| Formula | Space group | System | Theory | Theoretical direct band gap [eV] |
|---|---|---|---|---|
| Ba2InAsO6 | Fm-3m | - | HISS+SOC | 3.020 |
| BiCa2ScO6 | R3, No. 146 | applied [0001]–[11-20] shear of +2.25% | DFT-PBEsol | 2.349 |
| InBi2O4Br | P4/mmm | - | r2SCANh | 3.164 |
| ScBi3Se6 | R3m | - | HSE06+D3(BJ) | 1.188 |